## SnPd₃Mg₂ (C2/m)
HSE06 hybrid DFT results
computed band gap: 0.0 eV